formula & space group & system & method & remark & result \\
\hline
Si$_{2}$Ta & No. 180 & vacancy-assisted Ag migration, substituting for Si, as a complex with a vacant Si site & r2SCAN meta-GGA & - & Bader charge on Ag at the saddle point -0.58 e; magnetic moment of Ag at the transition state 0.0 μ_B; defect relaxation volume in the saddle-point configuration 8.1 Å³; d$_{min}$(Ag-Si) at the TS 2.52 Å; d$_{min}$(Ag-Ta) at the TS 2.71 Å \\
interstitially incorporated Ag in amorphous Ti$_{42}$Si$_{8}$N$_{50}$ & - & geometry-optimized from the largest cavities, site average & r2SCAN meta-GGA & a learned potential made the glass & Bader charge of Ag at its equilibrium site -0.06 e; QTAIM atomic volume of Ag at the equilibrium position 19.5 Å³; local magnetic moment of Ag in the relaxed position 0.0 μ_B; d$_{min}$(Ag–X) at rest, X = any neighbouring atom 2.33 Å \\